When F on O's site next to a vacancy of Ga in beta-Ga2O3 in C2/m (on the Ga site with 4 O neighbours at a mean 1.84 Å and the O site with 3 Ga neighbours at a mean 1.91 Å, net spin 1 μB at charge -1 and 0 μB at charge -2, in a metastable form at charge -2) is calculated with r²SCAN (remark: such values missed their lab check), the reorganization energy in charge state -1, from the optimized geometry of charge state -2 is 0.87 eV, the S (q = -1, from the q = -2 geometry) is 21, the effective phonon energy ħΩ in charge state -1, along the -1/-2 configuration coordinate is 34 meV, the reorganization energy in charge state -2, from the optimized geometry of charge state -1 is 1.15 eV, the S (q = -2, from the q = -1 geometry) is 26 and the effective phonon energy ħΩ in charge state -2, along the -1/-2 configuration coordinate is 38 meV.
When the Ta_i defect in α-aluminum oxide in R-3c (charge +1, spin 1, about S6 symmetry, nucleus: O with 4 Al at 1.82 to 1.98 Å, 4.48 Å from the atom with the most spin, mean of 6 alike) is calculated with PBEsol on HSE06 geometries, the ¹⁷O isotropic hyperfine coupling constant is -0.68 MHz, the anisotropic ¹⁷O hyperfine coupling constant b (A∥ = a + 2b) is -0.17 MHz, the ¹⁷O NQCC is 2.05 MHz and the integrated spin magnetization in the atom's Voronoi volume is 0.001 electrons.
We ran HSE06 on the Ta_Hf–In_Hf center in monoclinic hafnia in P21/c (ground-state structure at each charge state q) (remark: the supercell may bias an open shell's anisotropy; not checked against measurements) and found that its lowest of the three principal elastic dipole components, charge +1, Fermi level pinned to the VBM (positive = lattice dilation) is -3.4 eV, its intermediate principal value of the force dipole tensor (elastic dipole, positive for dilation of the crystal) in the +1 charge state, EF at the valence band top is 0.4 eV and its largest principal value of the elastic dipole tensor in charge state +1 with the Fermi level at the VBM (positive for lattice expansion) is 3.3 eV.
When the Na_i–Al_Si center in α-quartz silicon dioxide in P3221 (ground-state structure at each charge state q) is calculated with HSE06 (remark: not checked against measurements), the relaxation volume for q = +1, EF at the VBM is 25.1 Å^3 and the relaxation volume (charge state +1, electron reservoir at the CBM) is 41.9 Å^3.